| compound | space group | case | method | remark | base-10 logarithm of the number of vacancies per host atom needed to bind half of the sulfur atoms at 100 °C | base-10 logarithm of the number of vacancies per host atom needed to bind half of the sulfur atoms at 400 °C | base-10 logarithm of the number of vacancies per host atom needed to bind half of the sulfur atoms at 800 °C |
|---|---|---|---|---|---|---|---|
| IrAl | Pm-3m | one S atom captured by the Al monovacancy | RPBE on rescaled r²SCAN geometries | not checked against measurements; the real crystal is probably full of vacancies, unlike this ideal one; the small cell strains the interstitial, raising its energy | -41.9 | -23.7 | -15.3 |
| Cu (copper) | Fm-3m | S–vacancy complex | r²SCAN | not checked against measurements | -44.0 | -24.9 | -16.0 |